Computed values

According to vdW-DF-C09, the (010) face of Ag₃O₄ in P2₁/c (9.2 Å film) has an electronic DOS in a window of about ±0.2 eV centered on the Fermi energy of 0.543 states/eV per atom.
According to HSE06, Fe on the Sc site in ScNbO₄ in C2/m (1 in 6) has an a of 12.79 Å, a lattice parameter b of 3.878 Å, a c-axis length of 6.809 Å, a mean dopant–neighbour distance over the 6 closest atoms of 2.051 Å and a volumetric strain based on volume per atom of -1.108 %.